* polar orthorhombic (Pca21) ZrO2 with Sc on 6.25% of the cation sites and compensating vacancies on 1.56% of the O sites, (001) film at -3% biaxial strain, one quasi-random Zr30Sc2O63 cell, uniform polarization reversal through the tetragonal structure: r2SCAN (remark: not checked against measurements) switching barrier 32.7 meV per formula unit, energy of the reversed state relative to the start, with the dopants left in place 5.4 meV per formula unit, spontaneous polarization (half the charge switched along c) 57.8 μC/cm²
* bare Mo(110), reaction Mo(NMe2)4 → C8H23MoN4* + H* (by C-H scission; Mo(NMe2)4 = tetrakis(dimethylamido)molybdenum) at a full inhibitor layer of bis(dimethylamino)dimethylsilane (bound by SiMe2(NMe2)2 → SiC6H17N2* + ½ H2; 2.0 per nm²), 1.54 nm² cell, gas at 10 Pa: transition-state theory on rev-vdW-DF2//r²SCAN+rVV10 (remark: not checked against measurements; a product has no bond to the surface, and might desorb; the inhibitors move aside, over an unknown barrier; with estimated vibrations) log10 of the reverse rate constant in s⁻¹ (250 °C) 2.3
* surface step NH₃* + I* → NH₂* + HI* on γ-TiAl(110) terminated by Al: harmonic transition-state theory on RPBE//rev-vdW-DF2 (remark: a lower minimum lies just before the saddle; only an estimate, as no saddle converged) log10 of the forward rate constant in s⁻¹ (200 °C, per site at unit coverages) -2.4, log10 of the forward rate constant in s⁻¹ (300 °C, per site at unit coverages) 0.4, log10 of the forward rate constant in s⁻¹ (400 °C, per site at unit coverages) 2.4
* pair of neutral H and Cs atoms in vacuum, lowest-lying state found, central collision (b = 0), energy in the centre-of-mass frame: scalar-relativistic PBE0 (remark: not checked against measurements) distance of closest approach (at 1000 eV) 0.2139 Å, distance of closest approach (at 3000 eV) 0.1138 Å
* 4H-SiC, (V_Si–P_Si) defect complex, 4H polytype, charge -1, spin 1, on the hexagonal site of Si and the quasi-cubic site of Si, about Cs symmetry, nucleus: Si with 4 C at 1.83 to 1.90 Å, 1.83 Å from the atom with the most spin, mean of 2 alike: r²SCAN on HSE06 geometries net spin on the atom (in its Voronoi cell) 0.003 electrons
* alpha-quartz SiO2 (P3221), interstitial Na, charge 0, spin 1/2, about C1 symmetry, nucleus: O with 2 Si at 1.60 to 1.71 Å and 1 Na at 2.34 Å, 1.71 Å from the atom with the most spin: HSE06 (remark: this charge is never the stable one) principal ¹⁷O hyperfine value (smallest in size) -21.2 MHz, principal ¹⁷O hyperfine value (middle in size) -21.4 MHz, principal ¹⁷O hyperfine value (largest in size) -29.3 MHz, core-polarization part of the isotropic ¹⁷O hyperfine coupling 1.48 MHz
* amorphous In-Ga-Zn oxide (In:Ga:Zn = 1:3:6), Zn atom (bonded to 3 O; to 4 O without the defect; 1.60 Å from the defect) at an O vacancy (charge 0; the missing O was bonded to 4 Zn; nearest metals Zn at 1.6 Å, Zn at 1.7 Å, Zn at 1.8 Å, Zn at 1.9 Å and Zn at 2.7 Å): r2SCAN (remark: not checked against measurements; a learned potential made the glass; with the core hole its sign may differ) initial-state Zn 1s binding-energy shift (relative to its element's mean in the defect-free film) 0.84 eV, initial-state Zn 1s binding-energy shift (relative to the same atom without the defect) 1.04 eV
* reaction Ru(tmm)* → Ru(CH2C(CH)CH2)* + H* on Al-terminated RuAl(100), tmm: trimethylenemethane: harmonic transition-state theory on RPBE//rev-vdW-DF2 (remark: the barrier may be too low, as DFT didn't follow the whole path) log10 of the forward rate constant in s⁻¹ (200 °C) -4.8, log10 of the forward rate constant in s⁻¹ (300 °C) -1.8, log10 of the forward rate constant in s⁻¹ (400 °C) 0.3, log10 of the backward rate constant in s⁻¹ (300 °C, per site at unit coverages) 4.5
* N4 Si3 (P6₃/m, no. 176), beta-Si₃N₄ structure type, [21̄1̄0] compression test, cell otherwise relaxed: r2SCAN (remark: the structure may change to another form before the highest stress) transverse strain (perpendicular to the load and to [0001], at 18.5% compressive strain) 6.8 %, transverse strain (perpendicular to the load and to [0001], at 19% compressive strain) 6.8 %, transverse strain (perpendicular to the load and to [0001], at 20% compressive strain) 6.7 %, transverse strain (perpendicular to the load and to [0001], at 22% compressive strain) 6.7 %, transverse strain (perpendicular to the load and to [0001], at 24% compressive strain) 6.6 %, transverse strain (perpendicular to the load and to [0001], at 25% compressive strain) 6.5 %
* amorphous phase of InGaZnO₄ (3 K/ps quench), In atom (bonded to 6 O; 3.42 Å from the defect) at interstitial H (charge -1; as H on metal; nearest metals Zn at 1.8 Å, In at 2.0 Å, Zn at 2.1 Å, Ga at 3.1 Å and Ga at 3.4 Å): LAK on r²SCAN geometries (remark: such values missed their lab check, which had only other elements; a learned potential made the glass; usually not the lowest form at this charge; includes a lasting rearrangement of the glass) quadrupole coupling C_Q of ¹¹⁵In 100 MHz
* gas-phase dissociative electron attachment e⁻ + AuMe3 → AuMe2⁻ + CH3: ωB97M-V//ωB97X-D3(BJ) (remark: not checked against measurements) thermochemical threshold energy at 0 K -0.97 eV
* a free-standing (100) film of 8 cation layers cut from tetragonal (P42/nmc) ZrO2, indexed on a 3.6 × 3.6 × 5.2 Å cell, 2×1 cell, bare: PBEsol on r²SCAN+rVV10 geometries (remark: not checked against measurements) energy of the crystal that it was cut from relative to the bulk monoclinic (P21/c) phase 78.7 meV per cation
* a free-standing (001) film of 6 cation layers cut from monoclinic (P21/c) HfO2, 2×1 cell, bare, doped with 1 Ti for Hf per 53 Å² cell, dopants in the outermost cation layer: one-shot HSE06 on r²SCAN+rVV10 orbitals and geometries (remark: not checked against measurements) solution energy (taking up rutile TiO2 and giving off monoclinic HfO2) -0.237 eV per Ti
* gaseous Al(SH)2, name: bis(sulfanyl)aluminium: ωB97M-V without VV10//ωB97X-D3(BJ) (remark: not checked against measurements) mean static electronic polarizability 12.0 Å³
* short-circuited TaN(111)/Zn₀.₆₇Mg₀.₃₃O(0001)/TaN(111) capacitor with a wurtzite film and N-terminated electrodes, 8 cation layers thick, ordered alloy with minority cations in zigzag chains, rock-salt TaN strained to match the film, abrupt interfaces, single domain: LDA on r²SCAN+rVV10 geometries (remark: not checked against measurements; an electrode reconstructed; sensitive to the k-mesh; carriers spilled into the film in r2SCAN+rVV10, so barriers and fields reflect a pinned band edge, not the interface) out-of-plane electric field in the film (negative if it opposes the polarization) 2.6 MV/cm
* perovskite-phase SrTiO₃ with Ca occupying 6 of the Sr sites in 8 formula units, one special quasirandom structure, stress-free, space group P42mc: HSE06 on r²SCAN+rVV10 geometries (remark: not checked against measurements) calculated band gap 3.92 eV
* bixbyite In₂O₃ (Ia3̄, no. 206), Cu_In defect, In site with O coordination number 6 and average bond distance 2.18 Å, supercell moment 2 μB for charge 0, 1 μB for charge -1, metastable atomic arrangement for charge -1: DD-r²SCAN + one-dimensional multiphonon theory with HSE06 coupling (remark: from an extrapolated curve; such values missed their lab check badly, and real capture can be far faster) direct multiphonon capture cross-section at 300 K (electron capture at charge 0) 5.7e-16 cm²
* interstitial H near the interfaces of HfO₂ on an interfacial SiO₂ layer on Si(110), 5.2 Å into the amorphous HfO2 from interface 3, the second interface of SiO2 with HfO2, bonded to 1 O at charge +1, bonded to 2 Hf at charge -1: r2SCAN (remark: one site in one model; its depth differs with its charge; the same calculation in HSE06 missed its lab check) transition level above valence band of Si (+1/-1) 0.31 eV
* amorphous In-Ga-Zn oxide (In:Ga:Zn = 2:1:1), Zn atom (bonded to 4 O; 3.62 Å from the defect) at an O vacancy holding one H (charge +1; as H on metal; the missing O was bonded to 1 In, 1 Ga and 1 Zn; nearest metals Zn at 1.7 Å, In at 2.1 Å, Ga at 2.5 Å, Ga at 3.0 Å and Zn at 3.6 Å): r2SCAN (remark: such values missed their lab check; a learned potential made the glass; includes a lasting rearrangement of the glass) quadrupole coupling C_Q of ⁶⁷Zn -28.1 MHz, field-gradient asymmetry η 0.21
* a-InGaZnO (In:Ga:Zn = 2:3:1), Ga atom (neighbours O at 1.82, 1.84 and 1.94 Å; nearest metal In at 3.14 Å; 1.57 Å from the defect) with the most spin in its sphere at an O vacancy (charge +1; the missing O was bonded to 2 In and 1 Ga; nearest metals Ga at 1.6 Å, In at 2.5 Å, In at 2.6 Å, Zn at 2.9 Å and Ga at 2.9 Å): HSE06 on r²SCAN geometries (remark: a learned potential made the glass; this form is never the stable one in HSE06) net s spin on the atom (in its PAW sphere) 0.105 electrons, net p spin on the atom (in its PAW sphere) 0.099 electrons, net d spin on the atom (in its PAW sphere) 0.013 electrons
* neutral Ge–Si bond hydrolysis in Ge(SiH₃)F₂–SiH₃ (SiGe cluster model) in water, in neat water with 3 additional explicit waters, direct route without adduct formation: ωB97M-V/SMD//B3LYP-D4 (remark: this method missed its lab check; ωB97M-V's barriers for Ge and SiGe are far above those from measured etch rates) Gibbs energy barrier at 25 °C (largest rise from the reactants or any minimum reached first) 161.0 kJ/mol, log10 of the Eyring rate per bond in s⁻¹ (25 °C, in pure water) -15.4
* *WOF₂ → *WF₂ + *O over W(110): rev-vdW-DF2 (remark: the barrier may be too low, as DFT didn't follow the whole path) W-O distance in the transition state (breaking bond) 2.62 Å, magnitude of the transition state's imaginary frequency (rigid slab) 16 cm-1, net Bader charge on the adsorbate in the transition state -1.38 e, zero-point correction to the forward barrier -0.02 eV
* *CH₃C(CH)OH → *CH₃C(C)OH + *H over Ru(0001): harmonic transition-state theory on rev-vdW-DF2 (remark: this method missed its lab check on barriers) log10 of the forward rate constant in s⁻¹ (200 °C) 12.3, log10 of the forward rate constant in s⁻¹ (300 °C) 12.6, log10 of the forward rate constant in s⁻¹ (400 °C) 12.8, log10 of the backward rate constant in s⁻¹ (300 °C, per site at unit coverages) 7.0
* amorphous In-Ga mixed oxide with a molar In-to-Ga ratio of 1:1, O atom (neighbours Ga at 1.84 Å (which has 4 O), Ga at 1.92 Å (4 O), In at 2.25 Å (6 O); 2.44 Å from the defect) at interstitial H (charge -1; as H on metal; nearest metals Ga at 1.6 Å, Ga at 2.5 Å, Ga at 2.5 Å, In at 2.9 Å and Ga at 3.2 Å): HSE06 on r²SCAN geometries (remark: such values missed their lab check; a learned potential made the glass; usually not the lowest form at this charge) quadrupole coupling C_Q of ¹⁷O 3.70 MHz, field-gradient asymmetry η 0.58